Computed values

| compound | case | method | remark | result |
|---|---|---|---|---|
| a shorted capacitor of polar (Pca21) Hf0.5Zr0.5O2 (001) between W(110) electrodes | 8 cation planes thick, ordered alloy, bcc W strained to fit the film, abrupt single-domain model, polarization counted from cubic fluorite, with 1/6 O added for each outermost cation at its top interface, at the top electrode | TASK on r2SCAN+rVV10 geometries | the same calculation in r2SCAN+rVV10 missed its lab check; includes any change in the interface's bonding | change in the electron barrier on polarization switching (pointing away from the electrode minus toward it) -0.45 eV |
| a shorted capacitor of polar (Pca21) Hf0.5Zr0.5O2 (001) between Ti-ended TiN(111) electrodes | 8 cation planes thick, ordered alloy, rock-salt TiN strained to fit the film, abrupt single-domain model, polarization counted from cubic fluorite, with 1/2 O removed for each outermost cation at its top interface, at the bottom electrode | TASK on r2SCAN+rVV10 geometries | the same calculation in r2SCAN+rVV10 missed its lab check; includes any change in the interface's bonding | change in the electron barrier on polarization switching (pointing away from the electrode minus toward it) 0.66 eV |
| a shorted capacitor of polar (Pca21) ZrO2 (001) between Re(0001) electrodes | 8 cation planes thick, hcp Re strained to fit the film, abrupt single-domain model, polarization counted from cubic fluorite | RPBE on r2SCAN+rVV10 geometries | the same calculation in r2SCAN+rVV10 missed its lab check; the electrode is strained by up to 6.0%; includes any change in the interface's bonding | change in the electron barrier on polarization switching (pointing away from the electrode minus toward it) -0.85 eV |
| a shorted capacitor of polar (Pca21) HfO2 (111) between Ru(0001) electrodes | 6 cation planes thick, hcp Ru strained to fit the film, abrupt single-domain model, polarization counted from cubic fluorite, with 1/2 O removed and 1/2 F added for each outermost cation at its top interface, at the bottom electrode | LDA on r2SCAN+rVV10 geometries | the same calculation in r2SCAN+rVV10 missed its lab check; includes any change in the interface's bonding | change in the electron barrier on polarization switching (pointing away from the electrode minus toward it) -0.24 eV |
| shorted metal/Al0.67Sc0.33N/metal structure ((0001)-oriented wurtzite film, Ru(0001) electrodes) | 8 cation planes thick, ordered alloy with zigzag chains of the rarer cation, hcp Ru strained to fit the film, abrupt single-domain model, with 1/3 N removed for each outermost cation at its top interface, at the bottom electrode | r2SCAN+rVV10 | this method missed its lab check; includes any change in the interface's bonding | change in the electron barrier on polarization switching (pointing away from the electrode minus toward it) -0.37 eV; effective screening length -0.016 Å |
| orthorhombic (Pca2_1) ZrO2(001) ferroelectric capacitor with W(110) electrodes at zero bias | 8 cation planes thick, bcc W strained to fit the film, abrupt single-domain model, polarization counted from cubic fluorite, with 1/2 N added for each outermost cation at its top interface, at the bottom electrode | PBEsol with a finer k-mesh on r2SCAN+rVV10 geometries | the same calculation in r2SCAN+rVV10 missed its lab check; includes any change in the interface's bonding | change in the electron barrier on polarization switching (pointing away from the electrode minus toward it) -0.34 eV |
| NiAl(001)/PbZr0.5Ti0.5O3(001)/NiAl(001) capacitor (P4mm film, Ni-terminated electrodes) under short-circuit boundary conditions | 17 cation planes thick, ending in (Zr,Ti)O2, ordered alloy, CsCl-type NiAl strained to fit the film, abrupt single-domain model | PBEsol on r2SCAN+rVV10 geometries | the same calculation in r2SCAN+rVV10 missed its lab check; carriers spilled into the film in r2SCAN+rVV10, so barriers and fields reflect a pinned band edge, not the interface; includes any change in the interface's bonding | change in the electron barrier on polarization switching (pointing away from the electrode minus toward it) 1.23 eV |
| polar Pca2_1 Hf0.5Zr0.5O2(001) slab between the N faces of two WN(0001) electrodes shorted together | 8-cation-layer film, cation-ordered, WN electrodes (NiAs structure) strained to the film's lattice, monodomain, sharp interfaces, polarization referenced to the cubic fluorite phase | r2SCAN+rVV10 | this method missed its lab check; the electrode is strained by up to 7.2%; the relaxation didn't fully converge; an electrode reconstructed; includes any change in the interface's bonding | change in the electron barrier on polarization switching (pointing away from the electrode minus toward it) -1.95 eV; effective screening length -0.109 Å |
| a shorted capacitor of polar (Pca21) ZrO2 (001) between NiAl(110) electrodes | 8 cation planes thick, CsCl-type NiAl strained to fit the film, abrupt single-domain model, polarization counted from cubic fluorite | PBEsol with a finer k-mesh on r2SCAN+rVV10 geometries | the same calculation in r2SCAN+rVV10 missed its lab check; the electrode is strained by up to 7.8%; an electrode reconstructed; includes any change in the interface's bonding | change in the electron barrier on polarization switching (pointing away from the electrode minus toward it) 0.21 eV |
| short-circuited TaN(111)/wz-Al0.86B0.14N(0001)/TaN(111) heterostructure with each electrode terminated by its N plane | 8 cation layers thick, ordered alloy with zigzag minority-cation chains, rock-salt TaN strained to match the film, single domain | r2SCAN+rVV10 | this method missed its lab check; an electrode reconstructed; an interface reacted; includes any change in the interface's bonding | change in the electron barrier on polarization switching (pointing away from the electrode minus toward it) -0.72 eV; effective screening length -0.022 Å |
| (0001)-oriented wurtzite-type Zn0.67Mg0.33O between N-terminated WN(0001) electrodes at zero bias | 8 cation monolayers, alloy ordered with zigzag chains of the minor cation, misfit taken up by straining the NiAs-type WN, atomically abrupt interfaces, no domain walls | LDA on r2SCAN+rVV10 geometries | the same calculation in r2SCAN+rVV10 missed its lab check; an electrode reconstructed; carriers spilled into the film in r2SCAN+rVV10, so barriers and fields reflect a pinned band edge, not the interface; includes any change in the interface's bonding | change in the electron barrier on polarization switching (pointing away from the electrode minus toward it) 0.55 eV |
| a shorted capacitor of wurtzite AlN (0001) between Ti-ended TiN(111) electrodes | 8 cation planes thick, rock-salt TiN strained to fit the film, abrupt single-domain model, with 1/3 N added for each outermost cation at its top interface, at the top electrode | RPBE on r2SCAN+rVV10 geometries | the same calculation in r2SCAN+rVV10 missed its lab check; includes any change in the interface's bonding | change in the electron barrier on polarization switching (pointing away from the electrode minus toward it) -0.08 eV |
| polar Pca2_1 ZrO2(001) slab between the Ti faces of two TiN(111) electrodes shorted together | 8-cation-layer film, NaCl-type TiN coherently strained to it, single domain, atomically abrupt interfaces, cubic fluorite as the polarization reference | RPBE on r2SCAN+rVV10 geometries | the same calculation in r2SCAN+rVV10 missed its lab check; a band edge is near the Fermi level in r2SCAN+rVV10, so carriers may spill into the film; electrons in the film probably pin an interface's barrier; includes any change in the interface's bonding | change in the electron barrier on polarization switching (pointing away from the electrode minus toward it) 0.49 eV |
| FE Hf0.5Zr0.5O2(001) (Pca2_1) between Co-terminated CoSi2(001) plates with no voltage across them | monodomain ordered-alloy film 8 cation layers thick, fluorite-type CoSi2 strained into registry with it, atomically sharp interfaces, cubic fluorite taken as zero polarization | RPBE on r2SCAN+rVV10 geometries | the same calculation in r2SCAN+rVV10 missed its lab check; the electrode is strained by up to 5.1%; includes any change in the interface's bonding | change in the electron barrier on polarization switching (pointing away from the electrode minus toward it) -1.50 eV |
| a shorted capacitor of polar (Pca21) Hf0.5Zr0.5O2 (111) between Pt(111) electrodes | 6 cation planes thick, ordered alloy, fcc Pt strained to fit the film, abrupt single-domain model, polarization counted from cubic fluorite, with 1/2 O added and 1/2 H added for each outermost cation at its top interface, at the top electrode | PBEsol with a finer k-mesh on r2SCAN+rVV10 geometries | the same calculation in r2SCAN+rVV10 missed its lab check; an electrode reconstructed; includes any change in the interface's bonding | change in the electron barrier on polarization switching (pointing away from the electrode minus toward it) 0.16 eV |
| ferroelectric orthorhombic (Pca2_1) Hf0.5Zr0.5O2(001) sandwiched between RuAl(110) electrodes under short-circuit conditions | 8 cation planes thick, ordered alloy, CsCl-type RuAl strained to fit the film, abrupt single-domain model, polarization counted from cubic fluorite, with 1/2 H added for each outermost cation at its top interface, at the bottom electrode | RPBE on r2SCAN+rVV10 geometries | the same calculation in r2SCAN+rVV10 missed its lab check; includes any change in the interface's bonding | change in the electron barrier on polarization switching (pointing away from the electrode minus toward it) -0.08 eV |
| a shorted capacitor of polar (Pca21) Hf0.5Zr0.5O2 (001) between Hf-ended HfN(111) electrodes | 8 cation planes thick, ordered alloy, rock-salt HfN strained to fit the film, abrupt single-domain model, polarization counted from cubic fluorite | PBEsol on r2SCAN+rVV10 geometries | the same calculation in r2SCAN+rVV10 missed its lab check; the electrode is strained by up to 5.3%; includes any change in the interface's bonding | change in the electron barrier on polarization switching (pointing away from the electrode minus toward it) 0.48 eV |
| a shorted capacitor of wurtzite Al0.67Sc0.33N (0001) between Ti-ended TiN(111) electrodes | 8 cation planes thick, ordered alloy with zigzag chains of the rarer cation, rock-salt TiN strained to fit the film, single domain, with In in place of all the outermost cations at its top interface, at the bottom electrode | PBEsol on r2SCAN+rVV10 geometries | the same calculation in r2SCAN+rVV10 missed its lab check; the electrode is strained by up to 5.6%; an interface reacted; includes any change in the interface's bonding | change in the electron barrier on polarization switching (pointing away from the electrode minus toward it) -1.02 eV |
| orthorhombic (Pca2_1) Hf0.5Zr0.5O2(001) ferroelectric capacitor with Mo(110) electrodes at zero bias | 8 cation planes thick, ordered alloy, bcc Mo strained to fit the film, single domain, polarization counted from cubic fluorite, with Si in place of all the outermost cations at its top interface, at the top electrode | RPBE on r2SCAN+rVV10 geometries | the same calculation in r2SCAN+rVV10 missed its lab check; an interface reacted; includes any change in the interface's bonding | change in the electron barrier on polarization switching (pointing away from the electrode minus toward it) 0.67 eV |
| Pd(111)/Al0.67Sc0.33N(0001)/Pt(111) capacitor, listed top to bottom, with wurtzite Al0.67Sc0.33N, short-circuited | 8 cation planes thick, ordered alloy with zigzag chains of the rarer cation, fcc Pt and fcc Pd strained to fit the film, abrupt single-domain model, at the bottom electrode | RPBE on r2SCAN+rVV10 geometries | the same calculation in r2SCAN+rVV10 missed its lab check; includes any change in the interface's bonding | change in the electron barrier on polarization switching (pointing away from the electrode minus toward it) -0.31 eV |
| orthorhombic (Pca2_1) HfO2(001) ferroelectric capacitor with W(110) electrodes at zero bias | 8 cation planes thick, bcc W strained to fit the film, abrupt single-domain model, polarization counted from cubic fluorite, with 1/2 O removed and 1/2 N added for each outermost cation at its top interface, at the top electrode | TASK on r2SCAN+rVV10 geometries | the same calculation in r2SCAN+rVV10 missed its lab check; includes any change in the interface's bonding | change in the electron barrier on polarization switching (pointing away from the electrode minus toward it) 0.50 eV |
| (0001)-oriented wurtzite-type Al0.86B0.14N between N-terminated WN(0001) electrodes at zero bias | 8 cation monolayers, alloy ordered with zigzag chains of the minor cation, misfit taken up by straining the NiAs-type WN, atomically abrupt interfaces, no domain walls | spin-polarized r2SCAN+rVV10 on geometries relaxed without spin | the same calculation in r2SCAN+rVV10 missed its lab check; the electrode is strained by up to 5.5%; an electrode reconstructed; includes any change in the interface's bonding | change in the electron barrier on polarization switching (pointing away from the electrode minus toward it) -0.56 eV |
| tetragonal PbZr0.5Ti0.5O3(001) thin film (space group P4mm) with aluminum (001) top and bottom electrodes shorted together | 16 cation planes thick, ending in (Zr,Ti)O2 below and PbO above, ordered alloy, fcc Al strained to fit the film, abrupt single-domain model, at the top electrode | PBEsol on r2SCAN+rVV10 geometries | the same calculation in r2SCAN+rVV10 missed its lab check; an electrode reconstructed; carriers spilled into the film in r2SCAN+rVV10, so barriers and fields reflect a pinned band edge, not the interface; includes any change in the interface's bonding | change in the electron barrier on polarization switching (pointing away from the electrode minus toward it) 0.35 eV |
| a shorted capacitor of wurtzite GaN (0001) between IrO2-ended SrIrO3(001) electrodes | 8 cation planes thick, cubic perovskite SrIrO3 strained to fit the film, single domain | r2SCAN+rVV10 | this method missed its lab check; an electrode reconstructed; an interface reacted; sensitive to spin; includes any change in the interface's bonding | change in the electron barrier on polarization switching (pointing away from the electrode minus toward it) 0.18 eV; effective screening length 0.006 Å |